Simulation summary

With r2SCAN shifted to the HSE06 gap, we obtain for CdScF5 in C2/c an index of refraction for c-polarized light (589 nm) of 1.47, a refractive index n_b at 589 nm of 1.50 and a refractive index n at 589 nm for polarisation normal to (100) of 1.51. With r2SCAN shifted to the HSE06 gap, we obtain for trigonal LaPtAlO₆ in No. 149 an index of refraction at 589 nm for light polarized perpendicular to the c-axis of 1.99 and an index of refraction for c-polarized light (589 nm) of 1.94. With r2SCAN+rVV10 shifted to the HSE06 gap, we obtain for tetragonal Rb₂TlTaS₄ in No. 82 an index of refraction at 589 nm for light polarized perpendicular to the c-axis of 2.34 and an index of refraction for c-polarized light (589 nm) of 2.19. Calculations on C9H4FeN2O4 in P21/c with r2SCAN+rVV10 shifted to the HSE06 gap yield a refractive index n for 589 nm light polarised at 14° to the c axis of 1.70, a refractive index n_b at 589 nm of 1.84 and a refractive index for 589 nm light polarised at an angle of 46° to the a-axis of 2.05. With r2SCAN+rVV10 shifted to the HSE06 gap, we obtain for tetragonal KInSnCl₄ in No. 107 an index of refraction at 589 nm for light polarized perpendicular to the c-axis of 2.68 and an index of refraction for c-polarized light (589 nm) of 2.12. Calculations on SnV2Cl6 in C2/m with r2SCAN+U+rVV10 shifted to the HSE06 gap yield a refractive index for 589 nm light polarised at an angle of 37° to the a-axis of 1.97, a refractive index n_b at 589 nm of 2.07 and a refractive index n for 589 nm light polarised at 48° to the c axis of 2.11. Calculations on triclinic Ti₂ON₂ in No. 1 with r2SCAN shifted to the HSE06 gap yield a RI at 589 nm (vibration direction 42° from b) of 3.28, a refractive index for 589 nm light polarised at an angle of 25° to the a-axis of 3.34 and a refractive index n for 589 nm light polarised at 36° to the c axis of 3.38. Calculations on TlBi2InO6 in R3 with r2SCAN shifted to the HSE06 gap yield an index of refraction at 589 nm for light polarized perpendicular to the c-axis of 2.49 and an index of refraction for c-polarized light (589 nm) of 2.37. Calculations on monoclinic potassium hexachlorotungstate(V) in No. 15 with r2SCAN+U+rVV10 shifted to the HSE06 gap yield a refractive index n_b at 589 nm of 2.44, a refractive index n for 589 nm light polarised at 3° to the c axis of 2.44 and a refractive index at 589 nm for light polarized almost perpendicular to the bc plane of 2.60. With r2SCAN shifted to the HSE06 gap, we obtain for trigonal PbAlSbO₆ in No. 163 an index of refraction at 589 nm for light polarized perpendicular to the c-axis of 2.24 and an index of refraction for c-polarized light (589 nm) of 2.38. Calculations on MnCr2SnO6 in R3 with r2SCAN+U shifted to the HSE06 gap yield an index of refraction at 589 nm for light polarized perpendicular to the c-axis of 2.23 and an index of refraction for c-polarized light (589 nm) of 2.21. With r2SCAN+rVV10 shifted to the HSE06 gap, we obtain for monoclinic C₈H₁₄N₂O₅ in No. 9 a refractive index n_b at 589 nm of 1.59, a refractive index at 589 nm for light polarized almost perpendicular to the bc plane of 1.59 and a refractive index n for 589 nm light polarised at 10° to the c axis of 1.62. Calculations on tetragonal LaInOSe₂ in No. 129 with r2SCAN shifted to the HSE06 gap yield an index of refraction at 589 nm for light polarized perpendicular to the c-axis of 2.96 and an index of refraction for c-polarized light (589 nm) of 3.10. With r2SCAN shifted to the HSE06 gap, we obtain for TlHP2O7 in P21/c a refractive index for 589 nm light polarised at an angle of 11° to the a-axis of 1.68, a refractive index n for 589 nm light polarised at 41° to the c axis of 1.74 and a refractive index n_b at 589 nm of 1.74. Calculations on CoP3O9 in P-1 with r2SCAN+U shifted to the HSE06 gap yield a RI at 589 nm (vibration direction 31° from b) of 1.70, a refractive index for 589 nm light polarised at an angle of 30° to the a-axis of 1.75 and a refractive index n for 589 nm light polarised at 56° to the c axis of 2.11. Calculations on monoclinic NaBa₃MoO₆ in No. 15 with r2SCAN+U shifted to the HSE06 gap yield a refractive index for 589 nm light polarised at an angle of 37° to the a-axis of 1.82, a refractive index n_b at 589 nm of 1.94 and a refractive index n for 589 nm light polarised at 34° to the c axis of 2.09. With r2SCAN+rVV10 shifted to the HSE06 gap, we obtain for monoclinic Tl(H₂)(SeH) in No. 14 a refractive index n_b at 589 nm of 2.46, a refractive index for 589 nm light polarised at an angle of 7° to the a-axis of 2.47 and a RI at 589 nm (close to the ab-plane normal) of 2.59. With r2SCAN shifted to the HSE06 gap, we obtain for monoclinic Cu₂ZnSiTe₃S in No. 8 a refractive index for 589 nm light polarised at an angle of 6° to the a-axis of 3.06, a refractive index n_b at 589 nm of 3.47 and a RI at 589 nm (close to the ab-plane normal) of 3.62. Calculations on trigonal YSc₂N₃ in No. 164 with r2SCAN shifted to the HSE06 gap yield an index of refraction at 589 nm for light polarized perpendicular to the c-axis of 3.47 and an index of refraction for c-polarized light (589 nm) of 3.45. With r2SCAN shifted to the HSE06 gap, we obtain for CdNpO4 in Cmmm a refractive index n along [100] at λ = 589 nm of 2.28, a refractive index n_b at 589 nm of 2.01 and an index of refraction for c-polarized light (589 nm) of 2.36. With r2SCAN shifted to the HSE06 gap, we obtain for monoclinic BaPbCr₂O₈ in No. 12 a refractive index for 589 nm light polarised at an angle of 9° to the a-axis of 2.10, a RI at 589 nm (close to the ab-plane normal) of 2.20 and a refractive index n_b at 589 nm of 2.23. With r2SCAN shifted to the HSE06 gap, we obtain for orthorhombic Ca₃SiO in No. 74 a refractive index n along [100] at λ = 589 nm of 3.27, a refractive index n_b at 589 nm of 3.29 and an index of refraction for c-polarized light (589 nm) of 3.30. Calculations on triclinic C₂₅H₂₈O₄ in No. 1 with r2SCAN+rVV10 shifted to the HSE06 gap yield a RI at 589 nm (vibration direction 19° from b) of 1.62, a refractive index for 589 nm light polarised at an angle of 46° to the a-axis of 1.70 and a refractive index for 589 nm light polarised at an angle of 51° to the a-axis of 1.92. With r2SCAN+rVV10 shifted to the HSE06 gap, we obtain for monoclinic antimony selenide in No. 12 a refractive index for 589 nm light polarised at an angle of 16° to the a-axis of 4.21, a refractive index n for 589 nm light polarised at 22° to the c axis of 5.27 and a refractive index n_b at 589 nm of 5.90. Experiment gives Sb2Se3 (Pnma) a refractive index of 4.939 (at 800 nm, crystalline state, ellipsometry). Calculations on tetragonal CsTlTcF₆ in No. 102 with r2SCAN shifted to the HSE06 gap yield an index of refraction at 589 nm for light polarized perpendicular to the c-axis of 1.57 and an index of refraction for c-polarized light (589 nm) of 1.59. Calculations on Na3PdSc3O8 in R-3m with r2SCAN shifted to the HSE06 gap yield an index of refraction at 589 nm for light polarized perpendicular to the c-axis of 2.14 and an index of refraction for c-polarized light (589 nm) of 1.91. Calculations on CaCdSi2O6 in P-1 with r2SCAN shifted to the HSE06 gap yield a refractive index n for 589 nm light polarised at 35° to the c axis of 1.68, a RI at 589 nm (vibration direction 51° from b) of 1.69 and a refractive index for 589 nm light polarised at an angle of 10° to the a-axis of 1.70. Calculations on monoclinic Na₃NdAc₂Se₆ in No. 12 with r2SCAN+rVV10 shifted to the HSE06 gap yield a refractive index n for 589 nm light polarised at 36° to the c axis of 2.37, a refractive index n_b at 589 nm of 2.51 and a refractive index for 589 nm light polarised at an angle of 47° to the a-axis of 2.51. With r2SCAN+U+rVV10 shifted to the HSE06 gap, we obtain for monoclinic ZnV₂Cl₆ in No. 12 a refractive index for 589 nm light polarised at an angle of 30° to the a-axis of 1.87, a RI at 589 nm (vibration direction 9° from b) of 1.95 and a refractive index n for 589 nm light polarised at 46° to the c axis of 1.96. With r2SCAN shifted to the HSE06 gap, we obtain for triclinic Ga₁₁O₁₅N in No. 1 a refractive index for 589 nm light polarised at an angle of 37° to the a-axis of 1.93, a refractive index n for 589 nm light polarised at 49° to the c axis of 1.95 and a RI at 589 nm (vibration direction 33° from b) of 1.96. With r2SCAN+rVV10 shifted to the HSE06 gap, we obtain for Fr2PaCl6 in P-3m1 an index of refraction at 589 nm for light polarized perpendicular to the c-axis of 1.73 and an index of refraction for c-polarized light (589 nm) of 1.71. Calculations on monoclinic ZrTeO₅ in No. 15 with r2SCAN shifted to the HSE06 gap yield an index of refraction for c-polarized light (589 nm) of 1.94, a refractive index n_b at 589 nm of 1.98 and a refractive index n at 589 nm for polarisation normal to (100) of 2.10.